Simulation summary

| crystal | symmetry | system | functional | remark | calculated energy gap [eV] |
|---|---|---|---|---|---|
| monoclinic CrPd3Au | C2/c | (110) surface plane, slab thickness = 8.6 Å | DFT-HSE06 | not the ground state | 0.0 |